r2SCAN+U run on CsNp(SO4)2 [P21/c] finished: energy of formation = -2.30 eV per atom
DFT-r2SCAN run on YB2C2 [P4/mbm] finished: states at the Fermi level per eV per atom of its element (Y 4d) = 0.53, states at the Fermi level per eV per atom of its element (B 2p) = 0.098, states at the Fermi level per eV per atom of its element (C 2p) = 0.065
DFT-r2SCAN run on MnPt2Cu [I4/mmm] finished: interband ε2 (0.5 eV) = 75, interband ε2 (0.75 eV) = 52, interband ε2 (1 eV) = 37, interband ε2 (1.25 eV) = 31, interband ε2 (1.5 eV) = 24, interband ε2 (2 eV) = 20
DFT-r2SCAN run on Sr2RuZn6 [P-3m1] finished: states at the Fermi level per eV per atom of its element (Sr 4d) = 0.67, states at the Fermi level per eV per atom of its element (Ru 4d) = 0.90, states at the Fermi level per eV per atom of its element (Zn 3d) = 0.009
DFT-r2SCAN run on LaGa3Ge [Cmcm] finished: permittivity at 633 nm (ε1) = -12, permittivity at 633 nm (ε2) = 27
DFT-r2SCAN run on Y7Ir2S2 [Imm2] finished: mean interband ε2 from 800 to 2500 nm = 31
DFT-r2SCAN run on Pd2Pt7GaSb2 [Cmmm] finished: absorption of a small sphere in water (400 to 700 nm) = 11 μm²/μm³, absorption of a small sphere in water (700 to 1350 nm) = 3.2 μm²/μm³
r2SCAN+U run on Li2Mn3CrO8 [C2/m] finished: nearest neighbours (Mn–O) = 1.90 Å, nearest neighbours (Li–O) = 1.94 Å, nearest neighbours (Cr–O) = 1.98 Å
DFT-r2SCAN run on Sn5(PO4)6 [R-3] finished: electron density of states mass = 1.4 m_e, effective density of conduction states at 300 K = 4.2e+19 per cm³, distance to the next conduction band = 0.42 eV, hole mass = 3.2 m_e, hole density of states mass = 5.6 m_e, effective density of valence states at 300 K = 3.4e+20 per cm³
DFT-r2SCAN run on Hf3PdN [Cmcm] finished: states at the Fermi level = 0.43 per eV per atom
r2SCAN+U run on Sr3Fe2PtO9 [P-3m1] finished: nearest neighbours (Fe–O) = 1.93 Å, nearest neighbours (Pt–O) = 1.97 Å, nearest neighbours (Sr–O) = 2.76 Å
DFT-r2SCAN run on SrZn3Al2 [Cmcm] finished: permittivity at 633 nm (ε1) = -7.6, permittivity at 633 nm (ε2) = 37
DFT-r2SCAN run on Sm2Ni3Si5 [Ibam] finished: resistivity times mean free path along worst axis = 39.4 ×10⁻¹⁶ Ω m²
DFT-r2SCAN run on V2MoRh9 [R3m] finished: energy of formation = -0.36 eV per atom
DFT-HSE06 run on CsNi(SeO4)2 [R-3] finished: calculated least direct gap = 2.31 eV
r2SCAN+rVV10 run on Pb2Cu(OH)2Cl3 [I41/acd] finished: electrons per atom (filled shells, O 2p) = 4.9, band centre from the valence band top (filled shells, O 2p) = -4.85 eV, electrons per atom (filled shells, H 1s) = 0.3, band centre from the valence band top (filled shells, H 1s) = -7.20 eV, electrons per atom (filled shells, Cl 3p) = 5.5, band centre from the valence band top (filled shells, Cl 3p) = -3.73 eV
DFT-r2SCAN run on MgPdTi6S12 [C2/m] finished: resistivity times mean free path along worst axis = 52.6 ×10⁻¹⁶ Ω m²
DFT-r2SCAN run on Li4P2O7 [C2/c] finished: electron density of states mass = 0.62 m_e, effective density of conduction states at 300 K = 1.2e+19 per cm³, distance to the next conduction band = 1.53 eV, hole mass = 12 m_e, hole density of states mass = 17 m_e, effective density of valence states at 300 K = 1.7e+21 per cm³
r2SCAN+rVV10 run on Sb8Se9S3 [P-1] finished: gap slope with pressure = -25.8 meV/GPa, calculated gap slope with log volume = 0.61 eV, calculated least direct gap slope with log volume = 0.74 eV, hydrostatic bulk modulus = 23.7 GPa
DFT-r2SCAN run on MgAu10 [C2/m] finished: interband ε2 (0.5 eV) = 138, interband ε2 (0.75 eV) = 56, interband ε2 (1 eV) = 22, interband ε2 (1.25 eV) = 11, interband ε2 (1.5 eV) = 6.0, interband ε2 (2 eV) = 2.8
DFT-HSE06 run on K2Sc2NpSe6 [C2/m] finished: calculated least direct gap = 2.42 eV
DFT-r2SCAN run on La8Cu7O19 [C2/c] finished: calculated least direct gap slope with log volume = 2.08 eV, log moment slope with log volume = 0.40, hydrostatic bulk modulus = 146 GPa
r2SCAN+rVV10 run on Ga2Sn2Bi [P4/mbm] finished: colour CIELAB (L*) = 94, colour CIELAB (a*) = 1, colour CIELAB (b*) = 1, colour CIELAB (C*) = 2
DFT-r2SCAN run on ordered Zr0.5Ti0.5O2 [P21212] finished: nearest neighbours (Ti–O) = 1.89 Å, nearest neighbours (Zr–O) = 2.03 Å
DFT-r2SCAN run on Ca8ZnGa2 [C2/m] finished: calculated band gap = 0.00 eV
r2SCAN shifted to the HSE06 gap run on NaMg3Al6Si6O18(BO3)3(OH)4 [R3m] finished: refractive index at long wavelengths = 1.59, electronic permittivity = 2.54, refractive index at 589 nm = 1.60, birefringence at long wavelengths = 0.004, birefringence at 589 nm = 0.004, Abbe number = 89 [measured: refractive index 1.65 (dravite, at 589 nm, single value), size of the birefringence 0.018 (dravite tourmaline)]
DFT-r2SCAN run on CaMg2Al2 [I4/mmm] finished: quadrupole coupling size (Mg) = 3.30 MHz, highest NQR line (Mg) = 0.990 MHz, field gradient Vzz (Al) = -1.85 ×10²¹ V/m², field gradient's asymmetry (Al) = 0.00, quadrupole coupling size (Al) = 6.56 MHz, highest NQR line (Al) = 1.97 MHz
DFT-r2SCAN run on AgAu3Zn4 [R-3m] finished: mean Bader charge (Ag) = -0.10 e, mean Bader charge (Au) = -0.71 e, mean Bader charge (Zn) = 0.56 e
DFT-r2SCAN run on Cs2Tl4O7 [P-31m] finished: energy of formation = -0.97 eV per atom
DFT-r2SCAN run on Pd3Ge [Immm] finished: states at the Fermi level = 0.44 per eV per atom
DFT-r2SCAN run on Ti2Co3Si2 [R3m] finished: absorption of a small sphere in water (400 to 700 nm) = 7.1 μm²/μm³, absorption of a small sphere in water (700 to 1350 nm) = 2.2 μm²/μm³
r2SCAN+rVV10 run on NaInTaCl6 [P-31c] finished: quadrupole coupling size (In) = 23.3 MHz, highest NQR line (In) = 3.70 MHz, field gradient Vzz (Ta) = 25.1 ×10²¹ V/m², field gradient's asymmetry (Ta) = 0.07, quadrupole coupling size (Ta) = 1921 MHz, highest NQR line (Ta) = 411 MHz